DFT results

1. adsorbed HfCl₄ on bare Al(111), 0.91 intact molecules per nm²: vdW-DF2 shortest Hf-Al bond length between adsorbate and surface 2.98 Å